{"compound": "Hf5TiCN5", "space_group": "Pm", "system": "neutral C-on-N antisite (site 4 of 5), 24-atom cell, from the pure elements", "method": "r²SCAN", "formation enthalpy [eV]": 1.18}
{"compound": "LaZrSi", "space_group": "P4/nmm", "system": "Nb substituting for Zr, 1 in 8", "method": "GGA-PBEsol", "N(E) within ~0.4 eV of EF [states/eV per atom]": 1.109}
{"compound": "CdHg6SeTe6", "space_group": "Imm2, No. 44", "method": "GGA-PBEsol", "G_VRH [GPa]": 14.22, "VRH Young's modulus [GPa]": 38.43, "Poisson's ratio νH in the Hill approximation": 0.351, "polycrystalline longitudinal sound velocity [km s⁻¹]": 2.847, "aggregate shear-wave velocity VS [km s⁻¹]": 1.365, "Debye temperature (elastic) [K]": 141.6}
{"compound": "SrMn2F6", "space_group": "P-31m, No. 162", "system": "(10-11) slab, 14.0 Å film", "method": "optB88-vdW", "net magnetic moment μ [μB per atom]": 1.11}